Simulation summary

crystal	space group	method	remark	formation energy [eV per atom]
trigonal Hf1 Se6 Te2 Zr3	P3m1	LDA	doubtful: it includes the strain energy of another functional's geometry	-1.2